crystal & space group & case & functional & cell volume per atom [Å³ per atom] \\
\hline
SnWO5 & Cm & -0.75% biaxial strain in the (001) plane & PET-MAD-S 1.6 (machine-learned potential) & 12.7 \\
In₂GaSeS₃ & P3m1 & P = 3 GPa & PBE+D3 & 23.5 \\
Mn₆IrNiN₂ & P4/mmm & P = 2.5 GPa & DFT-PBE & 10.4 \\
Nb₃ReS₈ & P6̄m2 & P = 1.5 GPa & PBE+D3(BJ) & 17.7 \\
WTiSSe₃ & P3m1 & - & PBE+D3(BJ) & 19.7 \\
Mg₂ZnO₃ & P6̄m2 & +1.2% [11̄00] uniaxial strain & MACE-MPA-0 (machine-learned potential) & 11.5 \\
HfZr₃O₈ & P4̄2m & - & PET-OMat-S (machine-learned potential) & 11.5 \\
zinc metastannate & C2/m & +1.5% [001] uniaxial strain & DFT (LDA) & 12.0 \\